DFT results

Formula	Space group	Functional	Remark	ΔE_f [eV/atom]
BaSn2S3	Cmcm	PBE	doubtful: it includes the strain energy of another functional's geometry	-0.57